r²SCAN with independent particles and HSE06's gap, at long wavelengths predicts that GdAu3O6 in I41/a (gap: HSE06, wavelength: 589, thickness: 500) has a long-wavelength refractive index (IPA) of 2.42 and an independent-particle birefringence Δn in the long-wavelength limit of 0.194. r²SCAN with independent particles and HSE06's gap, at long wavelengths gives orthorhombic TiO₂ in No. 60 (gap: HSE06, wavelength: 405, thickness: 500) a long-wavelength refractive index (IPA) of 2.43 and an independent-particle birefringence Δn in the long-wavelength limit of 0.102. In the lab, TiO2 (anatase, I41/amd) shows a refractive index of 2.55 (powder). In the lab, TiO2 (rutile, P42/mnm) shows a size of the birefringence of 0.2869 (at 589 nm, 298 K).